DFT results

1. CaIn (Pm-3m): HSE12s+SOC elastic tensor component C44 38.12 GPa, Poisson's ratio νH in the Hill approximation 0.229
2. Mg2GdAg (I4/mmm), at 3 GPa: PBEsol volume per atom 20.3 Å3/atom
3. SrBaAs (I4/mmm): mTASK calculated band gap 0.00 eV
4. CaTiSe3 (Pm-3m): r2SCAN density 4.379 g/cc, average nearest-neighbor distance ⟨dNN⟩ 2.694 Å, unit cell dimension a 4.976 Å, average distance from the Se site to its 2 nearest neighbors 2.488 Å